First-principles data

compound & symmetry & theory & result \\
\hline
GeVTe$_{3}$ & No. 2 & r2SCAN+rVV10 & 4s orbital population per Ge atom (occupied states) 1.4; occupied Ge 4s band center relative to the Fermi level -9.25 eV; 4p orbital population per Ge atom (occupied states) 2.5; 3d orbital population per V atom (occupied states) 3.7; occupied V 3d band center relative to the Fermi level -1.47 eV; 5s orbital population per Te atom (occupied states) 1.8 \\
PbEu$_{2}$S$_{3}$ & No. 164 & r2SCAN+rVV10 & 6s orbital population per Pb atom (occupied states) 1.9; occupied Pb 6s band center relative to the Fermi level -8.58 eV; 6p orbital population per Pb atom (occupied states) 1.5; 5d orbital population per Eu atom (occupied states) 1.4; 4f orbital population per Eu atom (occupied states) 6.9; occupied Eu 4f band center relative to the Fermi level -0.29 eV \\
C$_{4}$H$_{8}$Cl$_{4}$NOP & No. 14 & r2SCAN+rVV10 & 2p orbital population per O atom (occupied states) 4.9; O 2p-band center vs. VBM (occupied states) -2.67 eV; 2p orbital population per N atom (occupied states) 3.6; N 2p-band center vs. VBM (occupied states) -4.13 eV; 3p orbital population per Cl atom (occupied states) 5.2; Cl 3p-band center vs. VBM (occupied states) -2.37 eV \\
PH4Br & P4/nmm & r2SCAN+rVV10 & 3p orbital population per P atom (occupied states) 3.1; 1s orbital population per H atom (occupied states) 0.8; H 1s-band center vs. VBM (occupied states) -5.27 eV; 4p orbital population per Br atom (occupied states) 5.7; Br 4p-band center vs. VBM (occupied states) -0.53 eV \\
HfTi$_{5}$Sn$_{3}$ & No. 193 & r²SCAN & 5d orbital population per Hf atom (occupied states) 3.3; occupied Hf 5d band center relative to the Fermi level -1.86 eV; 3d orbital population per Ti atom (occupied states) 3.0; occupied Ti 3d band center relative to the Fermi level -1.41 eV; 5s orbital population per Sn atom (occupied states) 1.3; occupied Sn 5s band center relative to the Fermi level -8.33 eV \\
V$_{12}$WSn$_{3}$ & No. 47 & r²SCAN & 3d orbital population per V atom (occupied states) 4.0; occupied V 3d band center relative to the Fermi level -1.44 eV; 5d orbital population per W atom (occupied states) 5.1; occupied W 5d band center relative to the Fermi level -2.30 eV; 5s orbital population per Sn atom (occupied states) 1.3; occupied Sn 5s band center relative to the Fermi level -8.56 eV \\
Y$_{2}$Zn$_{5}$In & No. 63 & r²SCAN & 4d orbital population per Y atom (occupied states) 2.5; occupied Y 4d band center relative to the Fermi level -1.91 eV; 3d orbital population per Zn atom (occupied states) 10; occupied Zn 3d band center relative to the Fermi level -7.37 eV; 5s orbital population per In atom (occupied states) 1.3; occupied In 5s band center relative to the Fermi level -5.91 eV \\
Ag$_{3}$ZnGa$_{6}$ & No. 164 & r²SCAN & 4p orbital population per Ga atom (occupied states) 2.2; occupied Ga 4p band center relative to the Fermi level -4.15 eV \\
Fr2VSe2S & C2/m & r2SCAN+rVV10 & 3d orbital population per V atom (occupied states) 3.8; V 3d-band center vs. VBM (occupied states) -2.31 eV; 4p orbital population per Se atom (occupied states) 4.9; Se 4p-band center vs. VBM (occupied states) -2.06 eV; 3p orbital population per S atom (occupied states) 4.7; S 3p-band center vs. VBM (occupied states) -3.27 eV \\
VRh$_{4}$Zn$_{3}$ & No. 166 & r²SCAN & 3d orbital population per V atom (occupied states) 3.7; occupied V 3d band center relative to the Fermi level -2.87 eV; 4d orbital population per Rh atom (occupied states) 8.6; occupied Rh 4d band center relative to the Fermi level -2.66 eV; 3d orbital population per Zn atom (occupied states) 10; occupied Zn 3d band center relative to the Fermi level -7.04 eV \\
Ra$_{2}$EuUO$_{6}$ & No. 14 & r²SCAN & 5d orbital population per Eu atom (occupied states) 1.2; occupied Eu 5d band center relative to the Fermi level -4.26 eV; 4f orbital population per Eu atom (occupied states) 6.3; occupied Eu 4f band center relative to the Fermi level -0.90 eV; 6d orbital population per U atom (occupied states) 1.8; occupied U 6d band center relative to the Fermi level -4.68 eV \\
Ba$_{3}$Ag$_{3}$Zn$_{8}$ & No. 71 & r²SCAN & 5p orbital population per Ba atom (occupied states) 6.0; occupied Ba 5p band center relative to the Fermi level -14.18 eV; 4d orbital population per Ag atom (occupied states) 9.9; occupied Ag 4d band center relative to the Fermi level -5.12 eV; 3d orbital population per Zn atom (occupied states) 10; occupied Zn 3d band center relative to the Fermi level -7.42 eV \\
ZrPTe & No. 129 & r2SCAN+rVV10 & 5p orbital population per Te atom (occupied states) 4.4; occupied Te 5p band center relative to the Fermi level -3.31 eV \\
YAuPb & F-43m & r²SCAN & 4d orbital population per Y atom (occupied states) 2.0; occupied Y 4d band center relative to the Fermi level -2.80 eV; 5d orbital population per Au atom (occupied states) 9.5; occupied Au 5d band center relative to the Fermi level -5.50 eV; 6s orbital population per Pb atom (occupied states) 1.6; occupied Pb 6s band center relative to the Fermi level -9.16 eV \\
Pd$_{8}$Sb$_{2}$P & No. 12 & r²SCAN & 4d orbital population per Pd atom (occupied states) 9.3; occupied Pd 4d band center relative to the Fermi level -3.19 eV; 5s orbital population per Sb atom (occupied states) 1.5; occupied Sb 5s band center relative to the Fermi level -10.47 eV; 5p orbital population per Sb atom (occupied states) 3.3; occupied Sb 5p band center relative to the Fermi level -4.61 eV \\
Zr$_{3}$Ni$_{2}$Pt$_{2}$As$_{4}$ & No. 6 & r²SCAN & 4d orbital population per Zr atom (occupied states) 3.1; occupied Zr 4d band center relative to the Fermi level -3.13 eV; 3d orbital population per Ni atom (occupied states) 8.9; occupied Ni 3d band center relative to the Fermi level -2.38 eV; 5d orbital population per Pt atom (occupied states) 8.9; occupied Pt 5d band center relative to the Fermi level -3.99 eV \\